Calculated properties

* Ta3S2(010) (Aem2)/LiBr(100) (Fm-3m) interface: r2SCAN+rVV10 (remark: this method failed a lab check: work of separation) work of separation W_sep 0.209 J m-2
* Fm-3m LiBr(110) on P2/c GdTaO4(001): r2SCAN+rVV10 work of separation W_sep 0.702 J m-2, shortest distance across the interface 1.83 Å, interface dipole potential -0.498 eV
* Ga3PO7(11-20) (R3m)/MgSiN2(120) (Pna21) interface: r2SCAN+rVV10 work of separation W_sep 2.63 J m-2, shortest distance across the interface 1.80 Å, interface dipole potential 0.901 eV
* I4/mmm MoSi2(001) on P63mc GaN(10-10): r2SCAN+rVV10 (remark: this method failed a lab check: work of separation) work of separation W_sep 2.80 J m-2